DFT results

Formula; Symmetry; Theory; Remark; Result
C₃HfSi₂; P3m1; PBEsol; doubtful: the cell is unstable against strain in DFT; "elastic constant C11 337.3 GPa; elastic constant C12 112.0 GPa; elastic constant C13 89.02 GPa; elastic constant C33 426.2 GPa; elastic constant C44 -62.61 GPa"
KRbSb₂Sn₂; P4mm; MACE-MPA-0 (machine-learned potential); -; "elastic constant C11 22.37 GPa; elastic constant C12 24.70 GPa; elastic constant C13 9.87 GPa; elastic constant C33 25.32 GPa; elastic constant C44 4.60 GPa"
ordered PdGe₀.₄Si₀.₆; P4/mmm; PET-OMAD-S (machine-learned potential); -; "elastic constant C11 164.3 GPa; elastic constant C12 115.0 GPa; elastic constant C13 110.8 GPa; elastic constant C33 144.7 GPa; elastic constant C44 -2.29 GPa"
FeGeMn₂; F-43m; HSE06; doubtful; "elastic constant C11 -24.86 GPa; elastic constant C12 86.13 GPa; elastic constant C44 -68.14 GPa"
Al₂Ga₃N₄Sb; R3m; PET-OMAD-S (machine-learned potential); -; "elastic constant C11 240.7 GPa; elastic constant C12 101.6 GPa; elastic constant C13 29.93 GPa; elastic constant C33 142.7 GPa; elastic constant C44 -33.67 GPa"
Se₅Ti₄; I4/m; MACE-MPA-0 (machine-learned potential); -; "elastic constant C11 96.28 GPa; elastic constant C12 44.24 GPa; elastic constant C13 45.65 GPa; elastic constant C33 157.1 GPa; elastic constant C44 26.92 GPa"
KNaSe; R-3m; MACE-MPA-0 (machine-learned potential); doubtful: the cell is unstable against strain in DFT; "elastic constant C11 20.23 GPa; elastic constant C12 25.66 GPa; elastic constant C13 1.61 GPa; elastic constant C33 34.68 GPa; elastic constant C44 -6.67 GPa"
Cu₂LaO₂ScTe₂; P4mm; PBEsol; doubtful: the cell is unstable against strain in DFT; "elastic constant C11 157.1 GPa; elastic constant C12 47.83 GPa; elastic constant C13 56.43 GPa; elastic constant C33 103.0 GPa; elastic constant C44 -8.09 GPa"